Computed values

crystal & case & functional & result \\
\hline
AlN in the flat-layer P6_3/mmc-type hexagonal structure (planarity imposed), with Mg on 33.3% and Ta on 16.7% of cation sites & zero stress, one Al24Mg16Ta8N48 special quasirandom structure (SQS) & r²SCAN+rVV10 & average Bader charge per Al atom 2.51 e; average Bader charge per Ta atom 2.55 e; average Bader charge per Mg atom 1.71 e; average Bader charge per N atom -2.25 e \\
Al0.75Sc0.25N in the flat-layer P6_3/mmc-type hexagonal structure (planarity imposed), 8.33% of cation sites occupied by La & -1% biaxial strain relative to the wurtzite phase's (0001) plane, one Al32Sc12La4N48 SQS cell & r²SCAN+rVV10 & average Bader charge per Al atom 2.50 e; average Bader charge per La atom 1.73 e; average Bader charge per Sc atom 1.85 e; average Bader charge per N atom -2.27 e \\
rock-salt Al0.67Sc0.33N doped with 4.17 at.% Lu (cation basis) & zero stress, one Al30Sc16Lu2N48 special quasirandom structure (SQS) & r²SCAN+rVV10 & average Bader charge per Al atom 2.52 e; average Bader charge per Sc atom 1.89 e; average Bader charge per Lu atom 1.94 e; average Bader charge per N atom -2.29 e \\
wurtzite AlN with 16.7% Mg and 8.33% V on the cation sublattice & zero stress, one Al36Mg8V4N48 special quasirandom structure (SQS) & r²SCAN+rVV10 & average Bader charge per Al atom 2.50 e; average Bader charge per Mg atom 1.70 e; average Bader charge per V atom 2.00 e; average Bader charge per N atom -2.32 e \\
wurtzite Al0.67Sc0.33N with oxygen substituted on 6.25% of anion sites and a compensating cation-vacancy concentration of 2.08% of cation sites & zero stress, one Al31Sc16N45O3 special quasirandom structure (SQS) & r²SCAN+rVV10 & average Bader charge per Al atom 2.50 e; average Bader charge per Sc atom 1.89 e; average Bader charge per N atom -2.29 e; average Bader charge per O atom -1.58 e \\
rock salt Al0.83Sc0.17N with In on 16.7% of the cation sites & stress-free, one quasi-random Al32Sc8In8N48 cell & r²SCAN+rVV10 & average Bader charge per Al atom 2.52 e; average Bader charge per Sc atom 1.91 e; average Bader charge per In atom 1.69 e; average Bader charge per N atom -2.28 e \\
a random wurtzite Ga0.5Al0.5N alloy & - & DFT-r2SCAN & average net Bader charge of Al 2.50 e; average net Bader charge of Ga 1.66 e; average net Bader charge of N -2.08 e \\
rock-salt Al0.75Sc0.25N doped with 16.7 at.% Ga (cation basis) & zero stress, one Al28Sc12Ga8N48 special quasirandom structure (SQS) & r²SCAN+rVV10 & average Bader charge per Al atom 2.53 e; average Bader charge per Sc atom 1.90 e; average Bader charge per Ga atom 1.73 e; average Bader charge per N atom -2.24 e \\
wurtzite AlN with 25% Mg and 12.5% Ta on the cation sublattice & (0001)-oriented film at +1% biaxial strain, single Al30Mg12Ta6N48 special quasirandom structure & r²SCAN+rVV10 & average Bader charge per Al atom 2.49 e; average Bader charge per Ta atom 2.51 e; average Bader charge per Mg atom 1.70 e; average Bader charge per N atom -2.30 e \\
wurtzite-structure AlN with 8.33% of its cation sites occupied by In & (0001)-oriented film at -2% biaxial strain, single Al44In4N48 special quasirandom structure & r²SCAN+rVV10 & average Bader charge per Al atom 2.50 e; average Bader charge per In atom 1.55 e; average Bader charge per N atom -2.42 e \\
ZB Al0.67Sc0.33N:Be (Be on 12.5% of cation sites, compensating V_N on 4.17% of N sites) & zero stress, one Al26Sc16Be6N46 special quasirandom structure (SQS) & r²SCAN+rVV10 & average Bader charge per Al atom 2.48 e; average Bader charge per Sc atom 1.86 e; average Bader charge per Be atom 1.71 e; average Bader charge per N atom -2.27 e \\
zinc-blende-type AlN alloyed with In at a cation fraction of 41.7% & zero stress, one Al28In20N48 special quasirandom structure (SQS) & r²SCAN+rVV10 & average Bader charge per Al atom 2.49 e; average Bader charge per In atom 1.52 e; average Bader charge per N atom -2.09 e \\
AlN in the flat-layer P6_3/mmc-type hexagonal structure (planarity imposed), 8.33% of cation sites occupied by Sc & +2% biaxial strain relative to the wurtzite phase's (0001) plane, one Al44Sc4N48 SQS cell & r²SCAN+rVV10 & average Bader charge per Al atom 2.53 e; average Bader charge per Sc atom 1.86 e; average Bader charge per N atom -2.47 e \\
wurtzite AlN with Ca on 12.5% of the cation sites and Sn on 12.5% of the cation sites & stress-free, one quasi-random Al36Ca6Sn6N48 cell & r²SCAN+rVV10 & average Bader charge per Al atom 2.49 e; average Bader charge per Sn atom 2.00 e; average Bader charge per Ca atom 1.43 e; average Bader charge per N atom -2.30 e \\
rock salt Al0.67Sc0.33N with P on 8.33% of the anion sites & zero stress, one Al32Sc16P4N44 special quasirandom structure (SQS) & r²SCAN+rVV10 & average Bader charge per Al atom 2.50 e; average Bader charge per Sc atom 1.88 e; average Bader charge per P atom -2.15 e; average Bader charge per N atom -2.31 e \\
Al0.67Sc0.33N in the flat-layer P6_3/mmc-type hexagonal structure (planarity imposed), 16.7% of cation sites occupied by B & +2% biaxial strain relative to the wurtzite phase's (0001) plane, one Al24Sc16B8N48 SQS cell & r²SCAN+rVV10 & average Bader charge per Al atom 2.50 e; average Bader charge per Sc atom 1.88 e; average Bader charge per B atom 2.23 e; average Bader charge per N atom -2.25 e \\